First-principles data

a Ge dangling bond (backed by three Ge) near the interface of GeO2 on Ge(110), 0.8 Å into the Ge from interface 2, total charge 0, reaction: Ge• + H2 → Ge-H + H / RPBE (remark: one path at one site in one model; the released atom ends up bonded, not free; not checked against measurements) / initial-state energy relative to the isolated neutral dangling bond and gas-phase H₂ 0.73 eV / transition-state energy relative to the isolated neutral dangling bond and gas-phase H₂ 2.14 eV / ΔE_FS vs. DB⁰ + H₂(g) 1.26 eV
a Si dangling bond (backed by two Si and one O) near the interface of Al-doped HfO2/SiO2 on Si(001), 0.4 Å into the Si from interface 4, the lower (001) face of Si against SiO2, total charge 0, reaction: Si• + H2 → Si-H + H / r2SCAN (remark: one path at one site in one model; the released atom ends up bonded, not free; an end point may not be fully relaxed; the path dips below its start; the reactants have a lower arrangement; the same calculation in HSE06 missed its lab check) / initial-state energy relative to the isolated neutral dangling bond and gas-phase H₂ 0.18 eV
Si3≡C• dangling bond near the SiO₂/4H-SiC polar-face interfaces, model 2, 0.8 Å into the 4H-SiC from interface 2, the C face, (000-1), of 4H-SiC against SiO2, total charge 0, reaction: C• + H2 → C-H + H / r2SCAN (remark: one path at one site in one model; the start is hardly a minimum; the same calculation in HSE06 missed its lab check) / initial-state energy relative to the isolated neutral dangling bond and gas-phase H₂ 0.88 eV
Si(001)/SiO₂ interface, Si dangling bond (backed by three Si, a centre of the Pb family) near the interface, 0.9 Å into the Si from interface 1, total charge 0, reaction: Si• + H2 → Si-H + H / RPBE (remark: one path at one site in one model; the released atom ends up bonded, not free; the same calculation in HSE06 missed its lab check) / initial-state energy relative to the isolated neutral dangling bond and gas-phase H₂ 0.41 eV / transition-state energy relative to the isolated neutral dangling bond and gas-phase H₂ 0.79 eV